Simulation summary

At the DFT (r2SCAN) level, La2Hf2SiO9 (C2/m) shows a CBM effective mass of 1.20 m₀.
At the DD-PBE0 level, C20H17N3O3 (P1) (at 0.5 GPa) shows a calculated E_g (direct) of 5.355 eV.